1. Cs4Cu3(SeO3)4 in P-1: r2SCAN+rVV10 calculated density 4.34 g cm⁻³, energy above the convex hull of competing phases 86 meV atom⁻¹, E_coh 3.81 eV per atom
2. AlB2-type CaSi₂: r2SCAN meta-GGA calculated density 2.62 g cm⁻³, E_coh 4.14 eV per atom, DOS at the Fermi level 0.51 per eV per atom; vs experiment: CaSi2 (C12, R-3m): density 2.5 g/cm³
3. orthorhombic Th-Pd-Sn compound Th₂Pd₂Sn in Immm, No. 71: r2SCAN meta-GGA calculated density 11.12 g cm⁻³, energy above the convex hull of competing phases 97 meV atom⁻¹, E_coh 5.47 eV per atom, DOS at the Fermi level 0.64 per eV per atom
4. monoclinic manganese rhodium oxide (MnRhO₃) in C2, No. 5: r2SCAN+U calculated density 6.53 g cm⁻³
5. hexagonal LuK₂Te₂Cl in P6₃/mmc, No. 194: r2SCAN+rVV10 calculated density 4.60 g cm⁻³, energy above the convex hull of competing phases 12 meV atom⁻¹, E_coh 3.93 eV per atom
6. cubic Gd-Hg compound GdHg in Pm3̄m, No. 221: DFT (PBE) calculated density 11.11 g cm⁻³, energy above the convex hull of competing phases -170 meV atom⁻¹, E_coh 2.45 eV per atom, DOS at the Fermi level 1.52 per eV per atom
7. cubic potassium barium tantalum oxide (KBaTa₂O₆) in Fm3̄m, No. 225: DFT (PBE) calculated density 7.80 g cm⁻³, energy above the convex hull of competing phases -15 meV atom⁻¹, E_coh 6.57 eV per atom, DOS at the Fermi level 0.18 per eV per atom
8. rhombohedral ordered Sr₃W₀.₅Mo₀.₅O₆ in R3̄, No. 148: r2SCAN meta-GGA calculated density 5.19 g cm⁻³, energy above the convex hull of competing phases 25 meV atom⁻¹, E_coh 5.83 eV per atom
9. Cu2HfGa in Fm-3m: r2SCAN meta-GGA calculated density 10.77 g cm⁻³, E_coh 4.53 eV per atom, DOS at the Fermi level 0.27 per eV per atom
10. trigonal silver tin chloride (Ag₂SnCl₆) in P3̄1c, No. 163: r2SCAN+rVV10 calculated density 4.16 g cm⁻³, E_coh 2.94 eV per atom
11. orthorhombic lithium nickel fluoride (LiNiF₃) in Pnma, No. 62: DFT-LDA calculated density 4.40 g cm⁻³
12. tetragonal K₂LaNbO₆ in P4̄2₁m, No. 113: r2SCAN meta-GGA calculated density 4.15 g cm⁻³, energy above the convex hull of competing phases 65 meV atom⁻¹, E_coh 5.46 eV per atom